{"formula": "K3Sc3Se2STe3", "sg": "Cm", "xc": "PBEsol", "theoretical E_g [eV]": 0.68}
{"formula": "tetragonal AgAsO₄Zn", "sg": "I4̄", "case": "+1.5% biaxial strain in the (001) plane", "xc": "r²SCAN", "lowest optical-branch frequency at the BZ center (negative for an imaginary mode) [1/cm]": 56.50, "average electronic part of the relative permittivity": 3.470, "mean long-wavelength refractive index": 1.863, "optical birefringence (extraordinary minus ordinary)": -0.062}
{"formula": "tetragonal CsF₅Sn₂", "sg": "I4/mmm", "xc": "PET-MAD-S 1.6 (machine-learned potential)", "cell volume per atom [A^3/atom]": 18.6}
{"formula": "orthorhombic AlLaZn", "sg": "Imma", "xc": "r²SCAN", "ρ(300 K) [μΩ-cm]": 32.0}
{"formula": "tetragonal Cl₂CuK", "sg": "I4̄2d", "xc": "PET-MAD-S 1.6+D3(BJ) (machine-learned potential)", "remark": "doubtful: it relaxed to a cell whose proportions differ from the given one's by over 8%", "bulk modulus [GPa]": 29}
{"formula": "tetragonal CaIrSn", "sg": "P4/nmm", "case": "+3% biaxial strain in the (001) plane, other dimensions held", "xc": "TASK", "average DOS within approximately ±0.2 eV of the Fermi level [states/eV per atom]": 0.509}
{"formula": "rhombohedral CaIn₂O₆Sn", "sg": "R3", "case": "+1.5% biaxial strain in the (10-10) plane", "xc": "PBEsol", "remark": "without LO-TO splitting", "highest phonon wavenumber at q = 0 (without LO–TO splitting) [1/cm]": 581}
{"formula": "rhombohedral Pb₃SeSn₂Te₄", "sg": "R3̄m", "case": "+1.6% biaxial strain in the (11-20) plane, other dimensions held", "xc": "HSE06", "⟨d_NN⟩ [Å]": 3.187, "smallest first-neighbour distance of selenium [Å]": 3.131, "d_max from Se to its first coordination shell [Å]": 3.175}
{"formula": "LaYCN2O2", "sg": "P3m1", "xc": "HSE06", "theoretical direct gap E_g,dir [eV]": 5.157}
{"formula": "monoclinic MoNiSi₂", "sg": "Cm", "xc": "PBEsol", "remark": "without LO-TO splitting", "highest phonon wavenumber at q = 0 (without LO–TO splitting) [1/cm]": 442}
{"formula": "tetragonal O₄PtSr₃", "sg": "I4/mmm", "xc": "PBEsol", "remark": "doubtful", "m_h* (harmonic average over directions) [m0]": 2.026}
{"formula": "orthorhombic Ir₃Mo₂PtW₂", "sg": "Cmm2", "xc": "PET-OMat-S (machine-learned potential)", "Voigt–Reuss–Hill shear modulus [GPa]": 159.7, "Hill-averaged Young's modulus [GPa]": 407.2, "Hill-averaged Poisson ratio": 0.275, "polycrystalline longitudinal elastic wave velocity v_l [km/s]": 5.308, "shear sound speed (polycrystalline) [km/s]": 2.958, "θ_D from elastic constants [K]": 396.4}
{"formula": "ZrTiPbN2", "sg": "Cmcm", "xc": "PBEsol", "crystal density [g/cm3]": 7.205, "⟨d_NN⟩ [Å]": 2.281, "unit-cell parameter a [Å]": 5.130, "length of lattice vector b [Å]": 13.14, "c [Å]": 5.120, "mean distance d_avg of the 4 nearest atoms from the N site [Å]": 2.026}
{"formula": "tetragonal CuIr₂Nb", "sg": "P4/mmm", "xc": "TPSS", "average DOS within approximately ±0.2 eV of the Fermi level [states/eV per atom]": 0.243, "average Fermi velocity [10⁵ m/s]": 5.205}
{"formula": "triclinic ordered Cs₀.₅K₀.₅SbS₀.₅Se₁.₅", "sg": "P1", "case": "-0.75% biaxial strain in the (001) plane", "xc": "r2SCAN+D3(BJ)-ATM", "average electronic part of the relative permittivity": 5.150, "mean long-wavelength refractive index": 2.269}
{"formula": "monoclinic LaLi₂Se₄Y", "sg": "P2/m", "xc": "r2SCAN0", "theoretical direct gap E_g,dir [eV]": 3.389}
{"formula": "monoclinic CdCs₂O₄Zn₂", "sg": "C2/m", "xc": "PBEsol", "remark": "doubtful", "m_h* (harmonic average over directions) [m0]": 1.873}
{"formula": "Hf2NbIn", "sg": "P4/mmm", "xc": "PBEsol", "crystal density [g/cm3]": 11.58, "⟨d_NN⟩ [Å]": 2.942, "unit-cell parameter a [Å]": 3.482, "c [Å]": 6.677, "mean distance d_avg of the 14 nearest atoms from the Hf site [Å]": 3.173}
{"formula": "orthorhombic GeLaPtY", "sg": "Amm2", "xc": "HSE06", "bulk modulus [GPa]": 82}
{"formula": "rhombohedral As₃GaIn₆P₄", "sg": "R3m", "xc": "HISS", "theoretical direct gap E_g,dir [eV]": 1.091}
{"formula": "Ti3Ge", "sg": "Pm-3m", "xc": "optPBE-vdW", "heat of formation [eV atom⁻¹]": -0.38}
{"formula": "Sr2AuZn", "sg": "R3m", "xc": "OFR2", "average DOS within approximately ±0.2 eV of the Fermi level [states/eV per atom]": 0.740, "average Fermi velocity [10⁵ m/s]": 4.875}
{"formula": "monoclinic ClIMgO₂PbSr", "sg": "Cm", "xc": "PBEsol", "heat of formation [eV atom⁻¹]": -1.98}
{"formula": "VCl2", "sg": "C2/m", "case": "+1.5% shear strain between [010] and [001]", "xc": "r2SCAN+D3(BJ)", "highest Γ-point phonon frequency of the simulation cell [1/cm]": 317.6, "maximum local spin moment [μ_B]": 2.562, "elastic strain energy [meV atom⁻¹]": 0.118, "τ [GPa]": 0.119}